Calculated properties

Vanadium replacing Si in 4H-SiC (4H polytype, charge 0, spin 1/2, on the quasi-cubic site of Si, about Cs symmetry, nucleus: Si with 4 C at 1.88 to 1.90 Å, 3.13 Å from the atom with the most spin) was studied in PBEsol on HSE06 geometries (remark: a mean over unlike nuclei or directions; not a gapped ground state in this method; the isotropic part lacks core polarization), where its isotropic ²⁹Si hyperfine coupling a equals -10.4 MHz and its axial ²⁹Si hyperfine coupling b (A∥ = a + 2b) equals -0.45 MHz. Within r2SCAN on HSE06 geometries, S on Si's site next to interstitial H in diamond cubic Si (Fd-3m) (charge 0, spin 1/2, about C3v symmetry, nucleus: Si with 4 Si at 2.35 to 2.36 Å, 5.88 Å from the atom with the most spin, mean of 3 alike) (remark: the cell is far too small for this state; the isotropic part lacks core polarization) is found to have an isotropic ²⁹Si hyperfine coupling a of -17.5 MHz and an axial ²⁹Si hyperfine coupling b (A∥ = a + 2b) of -0.38 MHz.